First-principles data

formula & space group & functional & calculated E_g [eV] \\
\hline
Ag2PuBr6 & P21/c & HSE06 & 0.99 \\
CsZrF₅ & P4/mmm & HSE06 & 8.23 \\